First-principles data

DFT-r2SCAN gives the (001) surface of NiP in Pbca (no spin) a surface energy of 0.95 J/m².
r2SCAN+rVV10 gives the Al<sub>4</sub>GeTe (0 0 1) surface in P4/nmm a surface energy of 0.19 J/m².
r2SCAN+rVV10 predicts that the (112) surface of NaSmW2O8 in I-4 has a surface energy of 0.85 J/m².
r2SCAN+rVV10 gives the (11-20) surface of MoTeSe in P63mc a surface energy of 1.09 J/m².
r2SCAN+rVV10 gives the BeIn<sub>6</sub>As<sub>4</sub>Se<sub>4</sub> (0 0 1) surface in P-42m a surface energy of 0.54 J/m².
r2SCAN+rVV10 gives the ScTiH<sub>4</sub> (2 0 1) surface in P4/mmm a surface energy of 1.58 J/m².
DFT-r2SCAN gives the KBaBiUO<sub>7</sub> (1 2 -1) surface in P2<sub>1</sub>/m a surface energy of 0.51 J/m².
r2SCAN+rVV10 gives the (01-15) surface of Cs2HfGe2O6 in R-3m a surface energy of 1.05 J/m².
r2SCAN+rVV10 predicts that the Cs<sub>2</sub>CdGeTe<sub>4</sub> (1 1 0) surface in I-42m (remark: may be polar) has a surface energy of 0.65 J/m².
r2SCAN+U gives the RbCoMn<sub>2</sub>O<sub>6</sub> (0001) surface in P-31m (alternate slab termination) (remark: may be polar) a surface energy of 1.03 J/m².
DFT-r2SCAN gives the LiSrAsO<sub>4</sub> (10-11) surface in P31c a surface energy of 0.72 J/m².
r2SCAN+rVV10 gives the (100) surface of half-Heusler TiNiGe in F-43m (no spin) a surface energy of 2.62 J/m².
DFT-r2SCAN gives the Au<sub>2</sub>Be<sub>3</sub> (1 1 0) surface in Cmcm a surface energy of 1.05 J/m².
r2SCAN+rVV10 gives the CsPrCoS<sub>3</sub> (0 1 0) surface in Cmcm a surface energy of 0.38 J/m².
DFT-r2SCAN gives the hexagonal InGaO<sub>3</sub> (21-30) surface a surface energy of 1.36 J/m².
DFT-r2SCAN predicts that the (01-13) surface of HfTaC in P3m1 has a surface energy of 2.50 J/m².
r2SCAN+rVV10 gives the Si<sub>3</sub>As<sub>4</sub>O<sub>12</sub> (11-20) surface in R3c (remark: perhaps lowered by a distortion) a surface energy of 0.64 J/m².
r2SCAN+U gives the NaFe<sub>2</sub>Rh<sub>3</sub>O<sub>8</sub> (1 0 0) surface in P4<sub>3</sub>32 a surface energy of 1.44 J/m².
DFT-r2SCAN predicts that the LiBaYMg<sub>2</sub>Ag<sub>2</sub>Sb<sub>4</sub> (1 1 -4) surface in P2<sub>1</sub>/m has a surface energy of 0.55 J/m².
r2SCAN+rVV10 predicts that the Cs<sub>2</sub>Te<sub>2</sub>S (2 1 0) surface in Pnma has a surface energy of 0.27 J/m².
DFT-r2SCAN predicts that the Ba<sub>2</sub>Si<sub>3</sub>O<sub>6</sub>(TeO<sub>3</sub>)<sub>2</sub> (1 0 0) surface in P2<sub>1</sub>3 has a surface energy of 0.62 J/m².
DFT-r2SCAN predicts that the double perovskite Sr<sub>2</sub>InSbO<sub>6</sub> (0 1 0) surface has a surface energy of 1.40 J/m².
DFT-PBEsol gives the HfTiNb<sub>3</sub>Tc (1 1 0) surface in P4mm a surface energy of 2.20 J/m².
DFT-PBEsol gives the (001) surface of Y2BC2 in I4/mmm a surface energy of 1.77 J/m².
DFT-r2SCAN gives the Mn<sub>2</sub>FeAg<sub>3</sub> (0 0 1) surface in P4/nmm a surface energy of 0.96 J/m².
DFT-r2SCAN predicts that the Li<sub>2</sub>Ti<sub>3</sub>Pd<sub>2</sub>CuIn<sub>3</sub> (1 0 1) surface in I-4m2 (remark: may be polar) has a surface energy of 1.49 J/m².
r2SCAN+rVV10 predicts that the Ti<sub>2</sub>Ta<sub>2</sub>Ga<sub>5</sub>Sb<sub>3</sub> (1 2 0) surface in P2 has a surface energy of 1.45 J/m².
DFT-r2SCAN gives the ordered Mg<sub>0.75</sub>Zn<sub>0.25</sub>O<sub>2</sub> (11-23) surface in R-3 a surface energy of 1.42 J/m².
DFT-r2SCAN gives the TaNb<sub>2</sub>B<sub>2</sub> (2 2 1) surface in P4/mbm a surface energy of 3.37 J/m².
r2SCAN+rVV10 predicts that the Ga<sub>7</sub>AlSb<sub>4</sub>As<sub>4</sub> (1 0 2) surface in P2 has a surface energy of 0.77 J/m².
DFT-r2SCAN predicts that the LiAuGe<sub>2</sub>Cl<sub>6</sub> (1 -3 2) surface in P1 has a surface energy of 0.05 J/m².
r2SCAN+rVV10 gives the Na<sub>2</sub>Sn<sub>2</sub>S<sub>3</sub> (1 1 0) surface in I2<sub>1</sub>3 a surface energy of 0.44 J/m².